First-principles data

Compound & Case & Theory & Seebeck coefficient (1e+18 cm⁻³ doping, 600 K) [μV K⁻¹] & Seebeck coefficient (1e+19 cm⁻³ doping, 600 K) [μV K⁻¹] & Seebeck coefficient (1e+20 cm⁻³ doping, 600 K) [μV K⁻¹] & Seebeck coefficient (1e+21 cm⁻³ doping, 600 K) [μV K⁻¹] \\
\hline
hexagonal BN & holes & HSE06 with spin–orbit coupling & 792 & 594 & 396 & 196 \\